Simulation summary

product complex of the gas-phase abstraction Rh(MeCp)(chd) + O → Rh(cyclo[C(CH2)CHCHCHCH])(chd) + OH, triplet; chd: 1,3-cyclohexadiene
functional: ωB97M-V//ωB97X-D3(BJ)
remark: not checked against measurements
enthalpy at 298 K relative to the separated reactants: -194.2 kJ/mol

complex of IrH(CO)₄ with atomic oxygen that precedes the gas-phase abstraction yielding Ir(CO)₄ and OH, on the triplet surface
functional: ωB97M-V//ωB97X-D3(BJ)
remark: not checked against measurements; strong spin-orbit coupling is left out
enthalpy at 298 K relative to the separated reactants: -25.7 kJ/mol

the reactant complex of the gas-phase ligand exchange TaH2Br3 + BH3 → TaH3Br2 + BH2Br, singlet
functional: PBE0-D3(BJ)//ωB97X-D3(BJ)
remark: not checked against measurements
enthalpy at 298 K relative to the separated reactants: -178.6 kJ/mol

product complex of the gas-phase ligand exchange Ru(Me-amd)2(CO)2 + SiH2I2 → Ru(Me-amd)I(CO)2 + SiH2IN(C(CH3)(NCH3))(CH3), singlet; Me-amd: N,N'-dimethylacetamidinate
functional: r2SCAN-D4//ωB97X-D3(BJ)
remark: not checked against measurements
enthalpy at 298 K relative to the separated reactants: -99.8 kJ/mol

encounter complex in the gas-phase protolytic reaction of PtCl₂(CO)₂ with CH₃SH yielding Pt(CH₃S)Cl(CO)₂ and HCl, 2S+1 = 1
functional: r2SCAN-D4//ωB97X-D3(BJ)
remark: not checked against measurements
enthalpy at 298 K relative to the separated reactants: -22.7 kJ/mol

post-reaction adduct of the vapor-phase protonolysis Al(N(CH₃)₂)3 + HBr → Al(N(CH₃)₂)2Br + HN(CH₃)₂, 2S+1 = 1
functional: PBE0-D3(BJ)//ωB97X-D3(BJ)
remark: not checked against measurements
enthalpy at 298 K relative to the separated reactants: -211.7 kJ/mol

reactant complex of the gas-phase protolysis Pt(MeCp)(CH3)2(OH) + H2O → Pt(MeCp)(CH3)(OH)2 + CH4, 2S+1 = 1
functional: r2SCAN-D4//ωB97X-D3(BJ)
remark: not checked against measurements
enthalpy at 298 K relative to the separated reactants: -40.7 kJ/mol

reactant complex of the gas-phase reaction HfCp2Cl2 + cyclo[OSiH2OSiH2OSiH2] → Hf(OSiH2OSiH2OSiH2(cyclo[CHCHCHCHCH]))CpCl2, singlet; second reactant: a molecular model of a siloxane ring of three Si; surface modeled: silica
functional: ωB97M-V//ωB97X-D3(BJ)
remark: not checked against measurements
enthalpy at 298 K relative to the separated reactants: -28.4 kJ/mol

intermediate of the gas-phase protolysis RuCp2 + PH3 → Ru(PH2)Cp + CpH, singlet, whose only reacting bonds are the old Ru-C and the new Ru-P, off the path
functional: PW6B95-D3(BJ)//ωB97X-D3(BJ)
remark: not checked against measurements
enthalpy at 298 K relative to the separated reactants: 152.3 kJ/mol

the product complex of the gas-phase ligand exchange Sc(Me-amd)Cp2 + AlCl3 → ScCp2Cl + Al(Me-amd)Cl2, singlet; Me-amd: N,N'-dimethylacetamidinate
functional: PBE0-D3(BJ)//ωB97X-D3(BJ)
remark: not checked against measurements
enthalpy at 298 K relative to the separated reactants: -188.3 kJ/mol

product-complex minimum on the gas-phase potential energy surface for the protolysis Rh(CH₂CHCH₂)(CO)₂ + CH₃SH → Rh(CH₃S)(CO)₂ + CH₃CHCH₂, 2S+1 = 1
functional: ωB97M-V//ωB97X-D3(BJ)
remark: not checked against measurements
enthalpy at 298 K relative to the separated reactants: -54.2 kJ/mol

product-complex minimum on the gas-phase potential energy surface for the protolysis NbH₂F₃ + H₂ → NbH₃F₂ + HF, 2S+1 = 1
functional: r2SCAN-D4//ωB97X-D3(BJ)
remark: not checked against measurements
enthalpy at 298 K relative to the separated reactants: 106.3 kJ/mol

an intermediate of the gas-phase ligand exchange VOCl3 + Al(N(CH3)2)3 → VO(N(CH3)2)Cl2 + Al(N(CH3)2)2Cl, singlet, with both the old and the new bonds
functional: ωB97M-V//ωB97X-D3(BJ)
remark: not checked against measurements
enthalpy at 298 K relative to the separated reactants: -130.9 kJ/mol

intermediate in the gas-phase formation of Sc(CH₃)Br₂ and Ga(CH₃)₂Br from ScBr₃ and Ga(CH₃)₃ via ligand exchange, in the singlet state, with the new bonds and those yet to be cleaved
functional: ωB97M-V//ωB97X-D3(BJ)
remark: not checked against measurements
enthalpy at 298 K relative to the separated reactants: -120.5 kJ/mol

pre-reaction complex of the gas-phase ligand exchange AlH(CH₃)₂ + TiCl₄ → AlH(CH₃)Cl + Ti(CH₃)Cl₃, 2S+1 = 1
functional: PW6B95-D3(BJ)//ωB97X-D3(BJ)
remark: not checked against measurements
enthalpy at 298 K relative to the separated reactants: -87.1 kJ/mol

the reactant complex of the gas-phase protolysis GaF3 + (CH3)3CNH2 → Ga((CH3)3CNH)F2 + HF, singlet
functional: PBE0-D3(BJ)//ωB97X-D3(BJ)
remark: not checked against measurements
enthalpy at 298 K relative to the separated reactants: -180.4 kJ/mol

reactant complex of the gas-phase abstraction Ir(acac)3 + H → Ir(CH3C(O)CHC(CH2)O)(acac)2 + H2, doublet; acac: acetylacetonate
functional: ωB97M-V//ωB97X-D3(BJ)
remark: not checked against measurements
enthalpy at 298 K relative to the separated reactants: -0.1 kJ/mol

pre-reaction complex of the gas-phase ligand exchange TaF₅ + Ga(CH₃)₃ → Ta(CH₃)F₄ + Ga(CH₃)₂F, 2S+1 = 1
functional: ωB97M-V//ωB97X-D3(BJ)
remark: not checked against measurements
enthalpy at 298 K relative to the separated reactants: -28.2 kJ/mol

the reactant complex of the gas-phase ligand exchange MoF5 + BCl3 → MoClF4 + BCl2F, doublet
functional: PBE0-D3(BJ)//ωB97X-D3(BJ)
remark: not checked against measurements
enthalpy at 298 K relative to the separated reactants: -13.5 kJ/mol

product complex of the gas-phase silylation Pt(acac)2 + SiH2Cl2 → Pt(SiHCl2)(acac) + Hacac, singlet; Hacac: acetylacetone (enol), acac: acetylacetonate
functional: ωB97M-V//ωB97X-D3(BJ)
remark: not checked against measurements
enthalpy at 298 K relative to the separated reactants: -46.7 kJ/mol

post-reactive complex for Ti(CH₃)F₃ + Al(CH₃)₃ → Ti(CH₃)₂F₂ + Al(CH₃)₂F (ligand exchange, gas phase), 2S+1 = 1
functional: ωB97M-V//ωB97X-D3(BJ)
remark: not checked against measurements
enthalpy at 298 K relative to the separated reactants: -119.0 kJ/mol

encounter complex in the gas-phase protolytic reaction of Al(OH)₂Cl with H₂O yielding Al(OH)₃ and HCl, 2S+1 = 1
functional: PW6B95-D3(BJ)//ωB97X-D3(BJ)
remark: not checked against measurements
enthalpy at 298 K relative to the separated reactants: -95.7 kJ/mol

the product complex of the gas-phase ligand exchange SiF4 + AlI3 → SiF3I + AlFI2, singlet
functional: PBE0-D3(BJ)//ωB97X-D3(BJ)
remark: not checked against measurements
enthalpy at 298 K relative to the separated reactants: 14.2 kJ/mol

reactant complex of the gas-phase ligand exchange ScCp2Cl + Al(CH3)3 → Sc(CH3)Cp2 + Al(CH3)2Cl, 2S+1 = 1
functional: PBE0-D3(BJ)//ωB97X-D3(BJ)
remark: not checked against measurements
enthalpy at 298 K relative to the separated reactants: -32.2 kJ/mol

reactant complex of the gas-phase protolysis Cu(P(CH3)3)(acac) + N2H4 → Cu(P(CH3)3)(NH2NH) + Hacac, singlet; Hacac: acetylacetone (enol), acac: acetylacetonate
functional: PBE0-D3(BJ)//ωB97X-D3(BJ)
remark: not checked against measurements
enthalpy at 298 K relative to the separated reactants: -44.9 kJ/mol

intermediate of the gas-phase ligand exchange Ti(N(CH3)2)2Cl2 + Al(CH3)3 → Ti(N(CH3)2)2(CH3)Cl + Al(CH3)2Cl, in the singlet state, with the new bonds and those yet to be cleaved
functional: ωB97M-V//ωB97X-D3(BJ)
remark: not checked against measurements
enthalpy at 298 K relative to the separated reactants: -25.5 kJ/mol

the reactant complex of the gas-phase oxidative addition CoCl2 + CH3OH → CoH(CH3O)Cl2, quartet
functional: PW6B95-D3(BJ)//ωB97X-D3(BJ)
remark: not checked against measurements
enthalpy at 298 K relative to the separated reactants: -85.6 kJ/mol

reactant complex of the gas-phase abstraction Ru(CH2CHCH2)2(cod) + CH3 → Ru(cyclo[CH2CH2CHCHCH2CHCHCH])(CH2CHCH2)2 + CH4, doublet; cod: 1,5-cyclooctadiene
functional: ωB97M-V//ωB97X-D3(BJ)
remark: not checked against measurements
enthalpy at 298 K relative to the separated reactants: -3.2 kJ/mol

the reactant complex of the gas-phase oxidative addition Rh(EtCp)(CO) + H2S → RhH(EtCp)(SH)(CO), singlet
functional: PBE0-D3(BJ)//ωB97X-D3(BJ)
remark: not checked against measurements
enthalpy at 298 K relative to the separated reactants: -134.4 kJ/mol

encounter complex in the gas-phase protolytic reaction of Ta(OH)₃I₂ with H₂O yielding Ta(OH)₄I and HI, 2S+1 = 1
functional: PBE0-D3(BJ)//ωB97X-D3(BJ)
remark: not checked against measurements
enthalpy at 298 K relative to the separated reactants: -58.9 kJ/mol

reactant-side complex (gas-phase oxidative addition, Mo(CH₂CHCHCH₂)₂ + HCl → MoH(CH₂CHCHCH₂)₂Cl), on the triplet surface
functional: r2SCAN-D4//ωB97X-D3(BJ)
remark: not checked against measurements
enthalpy at 298 K relative to the separated reactants: -11.1 kJ/mol

the reactant complex of the gas-phase protolysis Co(tmeda)Cl2 + CH3CH(CH3)OH → Co(CH3CH(CH3)O)(tmeda)Cl + HCl, quartet; tmeda: tetramethylethylenediamine
functional: ωB97M-V//ωB97X-D3(BJ)
remark: not checked against measurements
enthalpy at 298 K relative to the separated reactants: -56.1 kJ/mol